Task: estimate the optB88-vdW//r2SCAN+rVV10 result for H2O adsorbed on a full inhibitor layer of bis(dimethylamino)dimethylsilane (bound by SiMe2(NMe2)2 + H* → SiC4H12N* + C2H7N; 1.7 per nm²) on amorphous HfO2 with 6.7 OH per nm² (1.19 nm² cell) (remark: r2SCAN+rVV10 missed its lab check on layers' densities and losses; one patch of a glass that a learned potential made).
Answer: ΔE_ads for the molecularly adsorbed state (negative = stable) -0.63 eV

Task: estimate the harmonic transition-state theory on RPBE//rev-vdW-DF2 result for the reaction CoCp2* → Co(Cp)* + (Cp)* on Al/Co-terminated CoAl(110) (remark: the program warned about an electronic state; the saddle has no imaginary mode on a rigid slab; DFT didn't follow the whole path; the reactant is unbound in this method, so this means little).
Answer: log10(k_f/s⁻¹) at 200 °C 3.0, log10(k_f/s⁻¹) at 300 °C 4.6 and log10(k_f/s⁻¹) at 400 °C 5.8

Q: What does scalar-relativistic MP2 give for a pair of neutral Zn and Cd atoms in vacuum (lowest electronic state found, head-on collision, by centre-of-mass energy) (remark: not checked against measurements)?
A: The distance of closest approach r_0 at E = 1 eV is 2.236 Å, the distance of closest approach r_0 at E = 3 eV is 1.957 Å, the distance of closest approach r_0 at E = 10 eV is 1.652 Å, the distance of closest approach r_0 at E = 30 eV is 1.387 Å and the distance of closest approach r_0 at E = 100 eV is 1.113 Å.

Task: estimate the RPBE-D3//r2SCAN+rVV10 result for BF3 adsorbed on bare bixbyite Y2O3(111) (coverage 0.52 per nm², intact) (remark: not checked against measurements).
Answer: energy of adsorption, negative when adsorption is favorable -2.35 eV

Q: What does harmonic transition-state theory on rev-vdW-DF2 give for HCHO* → CH2* + O* on the Si-terminated TaSi2(10-12) surface (remark: this method missed its lab check on barriers; the surface itself rearranges)?
A: The log10(k_f/s⁻¹) at 200 °C is 5.4, the log10(k_f/s⁻¹) at 300 °C is 6.8, the log10(k_f/s⁻¹) at 400 °C is 7.8, the lg(k_rev/s⁻¹) at 300 °C, site-normalised, unit coverages is -5.7 and the log10 of the reactive sticking coefficient at 300 °C is 0.0.

Q: What does PBEsol on rescaled r2SCAN geometries give for C trapped at a vacancy of Si in Ni3Si (space group Pm-3m) (remark: not checked against measurements)?
A: The common logarithm of the vacancy content per matrix atom that puts half of the C in C–vacancy complexes at 100 °C is -13.3, the common logarithm of the vacancy content per matrix atom that puts half of the C in C–vacancy complexes at 400 °C is -8.2 and the common logarithm of the vacancy content per matrix atom that puts half of the C in C–vacancy complexes at 800 °C is -5.9.

Q: What does r2SCAN molecular dynamics give for the recoil ejection of Si(OH) from the surface of Si(111), with one OH on each top Si atom (kick along the outward normal to the group Si(OH) as a whole, which has 3 Si-Si bonds to the surface and whose Si lies 2.15 Å below the highest atom, 1.15 nm² cell at 0 K, one trajectory after a recoil of 7.871 eV)?
A: The ΔE_pot at 8.8 fs is 0.89 eV, the ΔE_pot at 19.3 fs is 2.94 eV, the ΔE_pot at 31.3 fs is 4.74 eV, the ΔE_pot at 47.8 fs is 5.51 eV, the ΔE_pot at 67.3 fs is 5.89 eV and the ΔE_pot at 88.3 fs is 6.65 eV.

Task: estimate the hybrid DFT (HSE06) result for Pt3Tl2 (space group P63/mmc) (r2SCAN structure).
Answer: mean Fermi velocity v_F 6.60 ×10⁵ m/s